Q: What does DFT (r2SCAN) give for an In atom (bonded to 5 O; to 6 O without the defect; 2.62 Å from the defect) at an O vacancy holding one H (charge -1; as H on metal; the missing O was bonded to 2 In, 1 Ga and 1 Zn; nearest metals Ga at 1.7 Å, Zn at 2.6 Å, In at 2.6 Å, In at 3.0 Å and Zn at 3.4 Å) in reduced-density amorphous InGaZnO4 (ρ = 4.75 g cm⁻³) (remark: such values missed their lab check, which had only other elements; a learned potential made the glass; it may ionize in a larger cell; metals trap two of the electrons, and in HSE06 such forms are almost never as stable as charge +1; includes a lasting rearrangement of the glass)?
A: The quadrupole coupling C_Q of ¹¹⁵In is 252 MHz and the field-gradient asymmetry η is 0.04.